With PBEsol on HSE06 geometries, we obtain for a defect pair of F on the O site and La on the Hf site in HfO2 (No. 29) (charge -1, spin 1/2, on the O site with 3 Hf at a mean 2.10 Å, about C1 symmetry, nucleus: Hf with 7 O at 2.05 to 2.25 Å, 3.14 Å from the atom with the most spin) (remark: this charge is never the stable one; the electron may be partly the host's own) a Voronoi spin population of the atom of 0.201 electrons.

Calculations on a free-standing 1.34 nm thick (0001) film of Re (P63/mmc) (6 atomic layers) with RPBE on rescaled r2SCAN geometries (remark: not checked against measurements) yield an excess energy with respect to bulk at 0 K of 0.336 eV/atom and an excess energy normalized by the nominal surface area at 0 K of 2.41 J m⁻².

Calculations on the reaction SiH2I2* → SiHI2* + H* on Si-terminated Mo3Si(110) precovered with 3.7 PF3 per nm² (1.35 nm² cell) with r2SCAN+rVV10//rev-vdW-DF2 (remark: the same calculation in rev-vdW-DF2 missed its lab check on clean surfaces' barriers; the layer rearranges into a higher form than its reference, and a lower one may exist; an adsorbed state may be short-lived; the saddle is mainly another motion than the bond's breaking) yield an E_TS − E(separately adsorbed products) of 0.33 eV.

Calculations on a single interstitial Mo atom in a-ZrSiO4 (for q = +1, averaged over cells with only the lowest-energy site of each counted) with r²SCAN (remark: this method missed its lab check; a learned potential made the glass) yield a distance from Mo to its nearest neighbor of 2.10 Å.

Calculations on an In atom (bonded to 5 O; 3.05 Å from the defect) at an O vacancy holding two H (charge 0; as two H on metals; the missing O was bonded to 3 In and 1 Ga; nearest metals Ga at 1.8 Å, In at 2.3 Å, In at 2.4 Å, In at 2.5 Å and In at 3.6 Å) in amorphous indium gallium zinc oxide with an atomic ratio of In:Ga:Zn = 10:1:1 with r²SCAN (remark: such values missed their lab check, which had only other elements; a learned potential made the glass; includes a lasting rearrangement of the glass) yield a ¹¹⁵In quadrupolar coupling constant C_Q of 190 MHz and an asymmetry parameter η of the electric field gradient tensor of 0.68.

With HSE06 ΔSCF on r2SCAN+rVV10 geometries, we obtain for a surface Al atom (bonded to 4 O, and to O of the adsorbate; 1.5 Å below the adsorbate-free surface's top heavy atom) beside intact adsorbed acetylacetone (enol) on (0001) face of alpha-phase Al2O3, hydroxylated to 5.1 terminally bound and 5.1 bridge-bonded OH per nm² (coverage = 0.73/nm2) (remark: its calibration, in a metal, may not carry over; a bond of the surface opens) a BE(Al 2p3/2) relative to E_vac of the surface prior to adsorption (single-line experimental calibration) of 80.27 eV.

Calculations on an extra Co atom in silicon-rich hydrogenated amorphous silicon nitride (SiN:H) with 13% H (Fermi level at mid-gap) with r²SCAN (remark: not checked against measurements; the glass is a bond-switching model; no lower charge was tried) yield a preferred charge state of -1 e.

Calculations on an Al atom (bonded to 1 N at 2.07 Å and 5 Ti at 2.65 to 3.00 Å; bonded to the added N; in the electrode's outer plane) at interstitial N (0.3 Å outside the electrode's outer plane) in a stack of amorphous HfO2 between Ti3AlC(001) electrodes with r²SCAN (remark: one small model of the interface; the stack's own moments are left out) yield a ground-state QTAIM charge of Al of -0.44 e.

With rev-vdW-DF2, we obtain for NH2* dissociation to NH* + H* on the RuAl(110) surface exposing both Al and Ru (remark: this method missed its lab check) an activation energy from the adsorbed reactant of 0.71 eV.

With r²SCAN, we obtain for Be on Al's site next to O on As's site in zinc-blende AlAs (F-43m) (charge 0, C3v symmetry, local vibrational mode: the 3rd highest of 7) (remark: may lie within the host's longitudinal optical band) a harmonic wavenumber shift Δν on substituting ¹⁸O for ¹⁶O at the defect's oxygen site of -3.6 cm^-1.

With PBEsol on rescaled r2SCAN geometries, we obtain for a freestanding 0.65-nm-thick (111)-oriented thin film of HfN (No. 225) (5 atomic layers, Hf-terminated on both sides, T = 300 K, transport along [10-1]) (remark: not checked against measurements) a ballistic Landauer conductance per unit width at μ − E_F = -0.2 eV of 9.14 G₀/nm, a ballistic Landauer conductance per unit width at μ − E_F = -0.1 eV of 8.27 G₀/nm, a ballistic Landauer conductance per unit width at μ − E_F = +0.1 eV of 7.57 G₀/nm and a ballistic Landauer conductance per unit width at μ − E_F = +0.2 eV of 6.76 G₀/nm.

With HISS, we obtain for near-interface N_O in SiO2/4H-SiC (polar faces) (0.9 Å into the amorphous SiO2 from interface 1, the Si face, (0001), of 4H-SiC against SiO2, at a site bonded to 2 Si, Fermi level at the VBM of 4H-SiC, against N2 molecules and O2 molecules) (remark: one site in one model; its rebonding leaves an atom further out short of a bond; not converged with the cell's size; not checked against measurements) a defect formation energy in charge state +2 of 5.45 eV.

With r2SCAN+rVV10, we obtain for the band of the Si-O stretch of OH bonded to Si (mixed with the bend of OH bonded to Si; motion of the slab's own bonds; the lower in wavenumber of 2 such; one mode per cell) at the reacting site after the step O-H* + O-Ru(EtCp)* → (O)2Ru* + EtCpH (earlier: Ru(EtCp)(dmpd) binds at O-H and loses dmpd as Hdmpd; dmpd = 2,4-dimethylpentadienyl) on amorphous SiO2 with 4.1 OH per nm² (1.5 nm² cell) (remark: not checked against measurements; one small patch, and a learned potential made the glass; the product may have lower forms) an infrared intensity per cell for polarization perpendicular to the surface of 70 km/mol.

Calculations on the W solute atom at the (0001) surface of Ru (No. 194) (W adsorbed in an hcp hollow on the terrace, one atom per 8.1 Å of close-packed B-type step ({111}-like microfacet), unreconstructed stepped (01-19) surface, alternating A- and B-type steps, average terrace width 10.5 Å) with PBEsol yield a height relative to the unrelaxed terrace of 1.68 Å and a minimum W-Ru distance of 2.34 Å.

Calculations on the step in which adsorbed cyclo[CH2CH2CH2CHCH] gives up H to the mixed Ni/Si-terminated NiSi(010) surface (axes b < a < c), leaving cyclo[CH2CH2CHCHCH]* with harmonic transition-state theory on rev-vdW-DF2 (remark: this method missed its lab check on barriers; the saddle has no imaginary mode on a rigid slab; the barrier may be too low, as DFT didn't follow the whole path) yield a log10 k_f(200 °C) in s⁻¹ of 1.0, a log10 k_f(300 °C) in s⁻¹ of 2.9, a log10 k_f(400 °C) in s⁻¹ of 4.2, a log10 of the reverse rate constant in s⁻¹ at 300 °C, per site at unit coverages of 5.3 and a log10 of the reactive sticking coefficient at 300 °C of 0.0.

With r2SCAN with HSE06 band edges, we obtain for Sb on the Zn site in ordered Mg0.25Zn0.75Se (No. 215) (atomically ordered alloy) a q_max (stable charge states) of 2 e and a lowest stable charge state of -1 e.